DFT results

Compound & Symmetry & Theory & Shear modulus G [GPa] & E [GPa] \\
\hline
Sc$_2$S & P6$_3$/mmc & r²SCAN & 54 & 132 \\
Ca$_2$GaPN$_4$ & I$\bar{4}$ & r²SCAN & 65 & 168 \\
Zr3AsTe3 & P63/m & r2SCAN+rVV10 & 34 & 83 \\
YMoC$_2$ & Pnma & r2SCAN+rVV10 & 115 & 291 \\
La$_{16}$RuO$_{16}$Se$_3$S$_8$ & Cm & r²SCAN & 34 & 88 \\
Mg2HgZn2Se5 & Cm & r2SCAN+rVV10 & 20 & 54 \\
V$_3$B$_4$ & Immm & r²SCAN & 249 & 583 \\
barium hexafluorostannate & R$\bar{3}$ & r²SCAN & 26 & 66 \\
indium sulphide & R$\bar{3}$m & r2SCAN+rVV10 & 22 & 57 \\
K$_2$Bi$_8$Se$_{13}$ & C2/m & r²SCAN & 16 & 41 \\
LiPdAg3 & I4mm & r2SCAN+rVV10 & 29 & 78 \\
AgSn$_3$Te$_4$ & R$\bar{3}$m & r2SCAN+rVV10 & 15 & 41 \\
Bi$_2$CdO$_4$ & P$\bar{1}$ & r²SCAN & 19 & 48 \\
Y$_3$ZrN$_4$ & Pm$\bar{3}$m & r²SCAN & 143 & 345 \\
Ca$_4$ZrN$_4$ & P$\bar{1}$ & r²SCAN & 44 & 113 \\
Lu$_2$RuIr$_3$ & P6$_3$/mmc & r²SCAN & 82 & 218 \\
Sc$_4$CSb$_2$ & I4/mmm & r2SCAN+rVV10 & 48 & 122 \\
Sc$_2$WO$_6$ & Pbcn & r²SCAN & 77 & 203 \\
K$_2$AuHg & P2$_1$/m & r²SCAN & 7 & 19 \\
Hg$_3$Cd$_8$CrTe$_{12}$ & P1 & r2SCAN+rVV10 & 10 & 28 \\
sulvanite-type copper tantalum telluride & - & r²SCAN & 23 & 57 \\
KNd$_2$NbO$_6$ & C2/m & r2SCAN+rVV10 & 54 & 140 \\
Sc3Ga5O12 & Ia-3d & r²SCAN & 86 & 223 \\
La$_3$Sb$_2$Te & Immm & PBEsol & 32 & 80 \\
Zn$_8$Ti$_7$SiN$_{16}$ & P1 & PBEsol & 61 & 164 \\
Gd$_{11}$Ni$_4$In$_9$ & Cmmm & r²SCAN & 34 & 88 \\
silicon(IV) selenide & P2$_1$/c & r2SCAN+rVV10 & 11 & 27 \\
ordered In$_{0.25}$Ga$_{0.75}$As & I$\bar{4}$2m & r²SCAN & 42 & 104 \\
KSnO$_2$ & P$\bar{1}$ & r²SCAN & 20 & 51 \\
BiAuO$_2$ & P2$_1$/m & r²SCAN & 21 & 57 \\
MoSi2-type Ti2Pd & I4/mmm & r²SCAN & 65 & 172 \\
Pd$_2$CuAl$_4$ & R$\bar{3}$m & r2SCAN+rVV10 & 47 & 127 \\